Relaxed structures from a DFT study of a Si vacancy near the interface of nitrided SiO2 on the polar faces of 4H-SiC

They can include metastable forms and reference structures, such as a clean host or a free molecule. Learned potentials proposed many of the starting structures, and made any amorphous part.

A periodic cell (C166H6N26O124Si243, charge -2), relaxed in HSE06:
565
Lattice="10.6704 11.089 0 -11.524 11.089 0 -0.4669 -0.38 26.8402" pbc="T T T"
C -3.54 11.794 0.564
C 7.563 11.794 0.57
C 3.283 7.294 0.72
C 0.199 7.947 0.702
C 1.599 13.155 0.731
C 2.855 18.389 0.712
C -0.227 19.04 0.706
C -0.969 2.944 0.837
C -4.769 6.526 0.768
C -9.497 13.156 0.751
C -1.401 14.033 0.824
C -5.193 17.612 0.776
C 1.208 5.062 0.903
N -2.732 8.794 0.911
N 8.369 8.791 0.916
N -5.702 9.575 0.901
N 5.4 9.57 0.897
N -0.559 10.976 0.92
N 10.541 10.977 0.934
N 4.575 12.472 0.949
C 0.78 16.155 0.889
N -1.856 5.83 1.034
N -8.656 10.258 0.978
N 2.444 10.254 0.965
N -6.526 12.475 0.963
N -4.434 14.704 0.998
N 6.666 14.704 0.999
N -7.337 15.378 1.011
N 3.76 15.38 0.996
N -2.282 16.919 1.034
Si -6.08 7.865 1.317
Si 5.021 7.858 1.319
Si -1.059 9.293 1.32
Si -4.004 10.014 1.287
Si 7.1 10.01 1.288
Si -1.801 12.228 1.337
Si -1.483 20.383 1.332
Si -3.059 7.084 1.426
Si 1.986 8.554 1.357
Si -6.969 10.769 1.411
Si 4.134 10.763 1.392
Si -9.952 11.422 1.414
Si 1.144 11.418 1.384
Si 9.305 12.228 1.354
Si -4.851 12.999 1.385
Si 6.252 12.998 1.377
Si -7.771 13.685 1.421
Si 3.329 13.685 1.389
Si -3.484 18.172 1.436
Si 1.558 19.648 1.364
Si 0.763 3.336 1.476
Si -2.324 4.143 1.47
Si 2.939 5.517 1.47
Si -0.168 6.251 1.502
Si 0.332 14.428 1.45
Si -2.757 15.232 1.464
Si -5.689 15.872 1.471
Si 5.409 15.874 1.458
Si 2.51 16.614 1.452
Si -0.595 17.347 1.498
C -6.117 7.784 3.221
C 4.986 7.779 3.223
C 1.984 8.503 3.246
C -0.981 9.248 3.223
C -3.979 10.041 3.205
C 7.123 10.036 3.206
C -1.849 12.231 3.233
C 9.256 12.231 3.249
C -1.405 20.334 3.232
C 0.741 3.339 3.334
C -2.27 4.097 3.329
C 2.873 5.565 3.332
C -0.13 6.292 3.347
C -3.132 7.068 3.291
C -6.968 10.745 3.285
C 4.134 10.74 3.27
C -9.954 11.479 3.292
C 1.144 11.476 3.267
C -4.821 12.953 3.265
C 6.277 12.952 3.26
C -7.822 13.689 3.303
C 3.278 13.688 3.277
C 0.312 14.43 3.311
C -2.701 15.184 3.323
C -5.675 15.925 3.326
C 5.418 15.927 3.317
C 2.445 16.662 3.313
C -0.555 17.384 3.342
C -3.553 18.152 3.302
C 1.557 19.594 3.25
Si -3.552 5.34 3.933
Si 4.576 6.066 3.934
Si 1.584 6.792 3.932
Si -1.421 7.548 3.917
Si -4.412 8.311 3.878
Si 6.692 8.304 3.884
Si -7.402 9.02 3.897
Si 3.702 9.011 3.883
Si 0.713 9.745 3.887
Si -2.272 10.497 3.863
Si 8.834 10.492 3.872
Si -5.262 11.242 3.911
Si 5.844 11.235 3.897
Si 2.853 11.966 3.909
Si -0.137 12.702 3.903
Si -3.13 13.45 3.916
Si 7.975 13.447 3.913
Si -6.108 14.186 3.941
Si 4.993 14.187 3.912
Si 2.018 14.928 3.931
Si -0.986 15.659 3.945
Si -3.978 16.424 3.95
Si 4.145 17.164 3.923
Si 1.154 17.889 3.934
Si -1.843 18.638 3.933
Si 0.287 20.838 3.914
Si 0.301 1.617 3.953
Si 2.441 3.827 3.982
Si -0.549 4.56 3.973
Si -8.25 11.971 3.957
C 0.296 1.624 5.84
C -0.549 4.568 5.85
C -3.561 5.343 5.801
C 4.575 6.071 5.809
C 1.578 6.803 5.809
C -1.43 7.556 5.79
C -4.42 8.299 5.777
C 6.687 8.289 5.784
C -7.401 9.017 5.795
C 3.704 9.011 5.782
C 0.716 9.746 5.779
C -2.275 10.494 5.761
C 8.827 10.483 5.766
C -5.263 11.239 5.802
C 5.84 11.232 5.79
C -8.248 11.977 5.831
C 2.855 11.97 5.796
C -0.136 12.705 5.789
C -3.124 13.449 5.801
C 7.972 13.447 5.793
C -6.105 14.191 5.806
C 4.994 14.192 5.795
C 2.011 14.932 5.809
C -0.984 15.666 5.818
C -3.977 16.422 5.822
C 4.138 17.166 5.803
C 1.151 17.891 5.816
C -1.846 18.635 5.81
C 0.29 20.837 5.787
C 2.429 3.838 5.861
Si -2.286 4.1 6.399
Si 2.871 5.566 6.432
Si -0.145 6.324 6.403
Si -3.138 7.068 6.414
Si -6.122 7.802 6.429
Si 4.988 7.787 6.429
Si 2 8.521 6.426
Si -0.995 9.274 6.41
Si -3.988 10.015 6.417
Si 7.125 10.003 6.416
Si 4.135 10.734 6.418
Si 1.145 11.467 6.403
Si -1.848 12.211 6.404
Si 9.26 12.201 6.408
Si -4.84 12.963 6.447
Si 6.271 12.955 6.419
Si 3.292 13.697 6.416
Si 0.299 14.433 6.419
Si -2.704 15.181 6.421
Si 5.407 15.927 6.421
Si 2.435 16.665 6.427
Si -0.565 17.405 6.425
Si -3.552 18.145 6.436
Si -1.405 20.359 6.438
Si -6.98 10.751 6.45
Si -9.945 11.478 6.52
Si -7.817 13.691 6.536
Si -5.685 15.91 6.45
Si 1.564 19.624 6.453
Si 0.747 3.323 6.56
C -2.362 4.124 8.253
C -5.288 4.838 8.304
C 2.874 5.59 8.292
C -0.172 6.4 8.261
C -3.139 7.066 8.3
C -6.118 7.79 8.317
C 4.989 7.789 8.316
C -9.089 8.509 8.346
C 2.001 8.531 8.317
C -0.997 9.297 8.298
C -3.984 10.006 8.307
C 7.115 9.997 8.306
C -6.973 10.742 8.335
C 4.133 10.732 8.312
C -9.98 11.384 8.31
C 1.152 11.463 8.28
C -1.838 12.205 8.279
C 9.235 12.194 8.268
C -4.815 12.948 8.331
C 6.259 12.954 8.302
C -7.722 13.739 8.326
C 3.297 13.697 8.292
C 0.301 14.433 8.298
C -2.707 15.187 8.291
C -5.678 15.943 8.331
C 2.438 16.655 8.302
C -0.57 17.407 8.299
C -3.552 18.142 8.324
C -1.437 20.35 8.325
C 0.576 3.493 8.431
Si -1.127 2.862 8.81
Si 1.133 5.218 8.837
Si -4.019 3.606 8.912
Si -1.851 5.826 8.894
Si -4.844 6.561 8.934
Si 6.27 6.55 8.948
Si 3.286 7.287 8.949
Si 0.276 8.073 8.929
Si -2.7 8.79 8.928
Si 8.408 8.774 8.943
Si -5.703 9.52 8.948
Si 5.416 9.499 8.945
Si 2.426 10.245 8.95
Si -11.598 11.006 8.93
Si -0.552 11.004 8.929
Si -3.549 11.731 8.934
Si 7.551 11.719 8.925
Si -6.594 12.504 8.945
Si 4.56 12.457 8.933
Si 1.601 13.174 8.884
Si -1.443 13.937 8.867
Si -4.416 14.685 8.937
Si -7.401 15.373 8.946
Si 3.696 15.424 8.945
Si 0.726 16.196 8.891
Si -2.266 16.902 8.936
Si -7.824 7.29 8.959
Si -8.72 10.299 8.957
Si -0.14 19.132 8.953
Si 0.769 3.291 10.354
C -1.035 2.823 10.656
C 1.169 5.12 10.696
C 1.62 13.154 10.743
C -1.439 13.923 10.716
C -3.976 3.595 10.799
C -1.826 5.801 10.786
C -4.824 6.545 10.829
C 0.281 8.032 10.83
C -2.683 8.78 10.822
C 5.414 9.482 10.846
C -0.536 10.994 10.834
C -3.543 11.722 10.835
C 7.556 11.718 10.82
C 4.563 12.453 10.828
C -4.388 14.684 10.838
C 0.738 16.196 10.754
C -2.252 16.888 10.84
C -5.246 17.634 10.847
C -3.112 19.864 10.84
C -7.819 7.277 10.869
C 3.281 7.273 10.854
C -5.689 9.489 10.853
C 2.424 10.23 10.861
C -8.687 10.26 10.891
C -11.638 10.983 10.852
C -6.568 12.464 10.86
C -7.374 15.421 10.872
C 3.716 15.418 10.854
C -0.148 19.106 10.869
Si 0.305 14.422 11.137
Si -2.232 4.05 11.347
Si -1.38 1.142 11.398
C 1.834 2.266 11.37
Si -0.107 6.274 11.403
Si -3.101 7.041 11.403
Si -3.981 9.998 11.446
Si 7.122 9.997 11.446
Si -1.819 12.23 11.429
Si -4.843 12.961 11.441
Si 6.275 12.958 11.418
Si -2.662 15.149 11.434
Si -3.533 18.135 11.437
Si -5.231 4.819 11.46
Si 2.841 5.53 11.455
Si 4.987 7.745 11.486
Si -6.111 7.755 11.486
Si -9.116 8.511 11.49
Si 1.987 8.491 11.467
Si -0.977 9.278 11.456
Si -6.969 10.735 11.47
Si 4.143 10.723 11.453
Si 1.164 11.481 11.493
Si -7.831 13.714 11.516
Si 3.279 13.687 11.452
Si -5.661 15.906 11.478
Si 2.418 16.634 11.487
Si -0.546 17.367 11.487
Si -1.405 20.369 11.476
Si -9.962 11.487 11.558
C 1.096 2.976 12.594
C 0.322 14.403 12.861
C -2.136 4.01 13.243
C -1.343 1.15 13.3
C -0.084 6.195 13.337
C -3.072 7.032 13.269
C -3.968 9.987 13.337
C 7.122 9.999 13.335
C 4.149 10.7 13.345
C -1.774 12.239 13.329
C -4.805 12.953 13.318
C 6.278 12.964 13.29
C -3.513 18.135 13.305
C -5.157 4.812 13.377
C 2.844 5.475 13.396
C -6.108 7.703 13.412
C 4.978 7.705 13.411
C -9.114 8.452 13.386
C 1.977 8.463 13.357
C -0.967 9.281 13.368
C -6.938 10.688 13.373
C -7.743 13.677 13.438
C 3.277 13.688 13.362
C -2.604 15.124 13.356
C -5.594 15.905 13.401
C 2.418 16.571 13.427
C -0.542 17.324 13.446
C -1.398 20.38 13.397
Si -0.26 4.279 13.543
C 1.178 11.49 13.484
C -9.901 11.424 13.565
Si 0.416 1.757 13.818
Si 2.295 3.681 13.816
Si -2.649 2.34 13.872
Si -3.371 5.295 13.865
Si -1.387 7.53 13.905
Si -7.397 8.959 13.935
Si 3.694 8.965 13.911
Si -2.274 10.528 13.93
Si 8.823 10.543 13.928
Si -5.245 11.23 13.946
Si 5.845 11.242 13.927
Si -0.053 12.913 13.881
Si -3.089 13.426 13.918
Si 1.8 14.809 13.874
Si -0.786 15.455 13.887
Si -3.844 16.407 13.92
Si -6.517 5.944 14.04
Si 4.565 5.935 14.04
Si 1.584 6.691 14.039
Si -4.371 8.237 13.95
Si 6.709 8.253 13.961
Si 0.731 9.722 14.048
Si -8.155 11.949 14.042
Si 2.921 11.964 13.992
Si -6.043 14.197 14.017
Si 5.018 14.202 13.97
Si -1.835 18.655 13.957
Si -10.362 9.697 14.094
Si 1.156 17.795 14.082
C 0.714 3.322 14.916
C 0.325 14.371 15.173
H -4.339 8.218 15.431
H 6.72 8.255 15.443
O -2.682 2.204 15.519
O -3.07 5.382 15.481
O 3.493 8.924 15.536
O -3.554 16.522 15.539
N -1.535 7.709 15.627
O -7.596 8.898 15.561
O -2.515 10.71 15.57
O 8.569 10.751 15.565
O 3.228 12.048 15.618
O -3.09 13.256 15.56
O 4.55 5.64 15.687
N -5.186 11.482 15.694
N 5.894 11.505 15.672
O -7.839 12.04 15.669
N 4.961 14.183 15.737
O 4.147 16.752 15.684
N -2.002 18.836 15.677
N 1.635 6.767 15.83
N 0.747 9.404 15.797
N -6.076 14.178 15.784
N 0.323 20.469 15.84
N 1.217 17.845 15.873
H 0.523 3.445 15.974
Si -3.563 11.823 16.179
Si 7.517 11.865 16.156
Si -8.953 8.397 16.292
Si 2.136 8.408 16.253
Si -6.417 12.542 16.306
Si 4.644 12.548 16.272
H 0.31 14.339 16.261
Si -2.056 6.254 16.385
Si -2.517 17.381 16.429
O -0.693 5.389 16.706
Si -0.601 8.734 16.668
Si -6.488 15.568 16.732
Si 4.603 15.569 16.715
O -1.152 16.5 16.709
Si -1.031 19.824 16.709
Si 0.638 6.23 17.163
Si 0.194 17.314 17.184
O -4.955 5.157 17.696
O -2.842 6.72 17.692
O 0.046 7.652 17.705
O 7.51 11.991 17.739
O -5.402 16.273 17.722
O -0.393 18.733 17.742
O -8.506 8.401 17.824
O 2.59 8.393 17.786
O -1.301 9.65 17.809
O -3.566 11.937 17.762
O -7.579 14.997 17.836
O 3.515 15.009 17.829
O -3.275 17.828 17.757
O -1.741 20.745 17.838
O -6.567 12.595 17.927
O 4.486 12.596 17.891
Si -4.182 6.33 18.485
Si -4.63 17.435 18.523
O 1.185 5.646 18.604
O 0.734 16.717 18.622
O -5.083 7.666 18.669
O 5.995 7.685 18.684
Si 3.572 13.658 18.732
O 0.326 0.616 18.8
O -0.16 11.726 18.811
Si -7.497 13.655 18.752
O 2.084 13.059 18.922
O -8.973 13.039 18.95
Si -1.077 10.437 19.196
Si 7.219 11.489 19.234
Si -1.491 21.55 19.208
Si 2.477 8.846 19.312
O -5.064 10.323 19.294
O 6.062 10.347 19.281
O 2.062 10.407 19.326
Si -3.884 11.442 19.252
Si -8.608 8.822 19.358
O -8.989 10.391 19.413
Si 1.29 11.815 19.532
Si -9.77 11.8 19.561
Si -5.534 8.816 19.716
Si 5.553 8.856 19.709
O -2.522 10.776 19.764
O 8.601 10.874 19.756
O -3.623 5.806 19.9
O 3.962 8.799 19.934
O -4.082 16.905 19.942
Si 0.705 6.371 20.014
O -7.121 8.722 19.969
Si 0.257 17.45 20.029
O -0.932 6.2 20.117
O 1.455 7.83 20.069
O -4.085 12.781 20.131
O 6.989 12.82 20.116
O -1.38 17.29 20.13
O 1.017 18.905 20.095
O 4.17 13.846 20.215
O -6.903 13.876 20.231
O -0.363 9.806 20.55
O -0.804 20.911 20.571
Si -2.275 5.508 20.739
Si -2.717 16.587 20.75
O -2.597 14.957 20.829
O -2.17 3.88 20.853
O -4.847 8.455 21.125
O 6.208 8.484 21.129
O 1.002 11.948 21.134
O -10.101 11.961 21.153
Si -3.19 2.705 21.322
Si -3.596 13.773 21.322
O 1.202 5.674 21.396
O 0.753 16.745 21.407
Si -6.389 13.692 21.747
Si 4.69 13.692 21.733
Si -10.889 10.699 21.829
Si 0.219 10.682 21.811
O -4.965 14.454 21.878
O 6.104 14.475 21.861
O 7.636 10.411 22.147
O -2.528 6.114 22.206
O -3.478 10.418 22.166
O -6.077 12.155 22.166
O 5.021 12.165 22.178
O -2.952 17.161 22.232
O -2.48 1.837 22.492
Si -4.473 9.201 22.49
Si 6.626 9.21 22.49
O -2.867 12.921 22.492
O 3.557 14.205 22.747
O -0.569 0.093 22.765
O -9.845 9.941 22.81
O 1.27 9.934 22.792
O -0.989 11.147 22.753
O -7.511 14.201 22.773
Si 1.297 5.774 23.002
Si -2.542 11.419 23.007
Si 8.541 11.428 23.001
Si 0.857 16.867 23.01
O -5.767 9.802 23.238
O 5.358 9.823 23.27
O -3.746 8.147 23.427
O 7.357 8.139 23.402
O 1.853 4.36 23.515
Si -3.357 6.596 23.486
O 2.334 6.916 23.469
Si -6.228 11.313 23.541
O 1.414 15.459 23.536
Si -3.789 17.676 23.492
O 1.897 18.012 23.463
Si 4.875 11.329 23.557
O -4.691 5.702 23.684
O -5.127 16.791 23.692
O -0.088 6.094 23.758
O -0.526 17.196 23.765
O -7.786 11.299 23.877
O 3.314 11.296 23.883
Si 3.195 3.659 24.045
Si 2.762 14.75 24.035
Si -9.062 10.371 24.17
Si 2.037 10.367 24.16
O -2.887 11.107 24.572
O 8.185 11.104 24.562
O -6.521 7.316 24.659
O 4.578 7.323 24.679
O 4.195 4.69 24.783
Si -5.806 5.871 24.833
Si 5.289 5.873 24.846
O -2.446 6.531 24.795
Si -8.113 7.528 24.799
Si 2.984 7.525 24.808
O -5.366 11.934 24.781
O 5.723 11.963 24.8
O 3.778 15.769 24.768
O -2.884 17.632 24.808
O -8.541 9.06 24.927
O 2.548 9.057 24.927
Si -0.966 6.042 25.119
O -10.001 11.242 25.141
O 1.086 11.24 25.12
O -8.876 13.635 25.08
O 2.221 13.63 25.067
Si -1.404 17.14 25.125
O -0.042 2.172 25.248
O -0.476 13.266 25.233
O -2.807 2.357 25.373
O -3.246 13.446 25.365
O -1.122 4.468 25.496
Si -3.911 11.945 25.531
Si 7.185 11.952 25.538
O -1.561 15.561 25.489
Si 1.434 1.665 25.719
Si 1 12.754 25.698
Si -1.354 2.91 25.866
Si -1.792 14.002 25.852
O -0.3 7.139 26.146
O 2.124 17.812 26.143
O -0.73 18.232 26.149
O -5.004 5.895 26.223
O 2.547 6.72 26.151
O -5.426 16.981 26.232
H 0.351 15.782 26.64
H 0.784 4.682 26.655
